Calculated properties

With LAK on r2SCAN geometries, we obtain for a Ga atom (bonded to 4 O at 1.77 to 1.89 Å) in a-InGaZnO4 (cooling rate 270 K/ps) (defect-free, quenched sample 3) (remark: such values missed their lab check; a learned potential made the glass) a ⁷¹Ga quadrupole coupling constant (C_Q) of -23.6 MHz.
With LAK on r2SCAN geometries, we obtain for a Ga atom (bonded to 4 O; 3.57 Å from the defect) at interstitial H (charge +1; as a hydroxyl; nearest metals Ga at 2.3 Å, Zn at 2.4 Å, Zn at 2.7 Å, Zn at 2.7 Å and Ga at 3.2 Å) in amorphous In-Ga-Zn oxide (In:Ga:Zn = 1:3:2) (remark: such values missed their lab check; a learned potential made the glass; the sign means little, as η is near 1) a ⁷¹Ga quadrupole coupling constant (C_Q) of 5.6 MHz.
With HSE06 on r2SCAN geometries, we obtain for a Ga atom (bonded to 4 O; 3.24 Å from the defect) at an O vacancy holding two H (charge 0; as two H on metals; the missing O was bonded to 3 Ga; nearest metals Ga at 1.8 Å, Ga at 1.8 Å, Ga at 2.5 Å, Ga at 3.1 Å and Ga at 3.5 Å) in amorphous Ga2O3 (remark: such values missed their lab check; a learned potential made the glass) a ⁷¹Ga quadrupole coupling constant (C_Q) of 25.3 MHz.
Calculations on a Ga atom (bonded to 4 O; 3.29 Å from the defect) at an O vacancy (charge +2; the missing O was bonded to 2 In and 2 Zn; nearest metals Zn at 1.8 Å, Zn at 2.1 Å, In at 2.3 Å, In at 2.7 Å and Ga at 3.3 Å) in amorphous In-Ga-Zn oxide (In:Ga:Zn = 2:1:1) with HSE06 on r2SCAN geometries (remark: such values missed their lab check; a learned potential made the glass; includes a lasting rearrangement of the glass) yield a ⁷¹Ga quadrupole coupling constant (C_Q) of -15.4 MHz.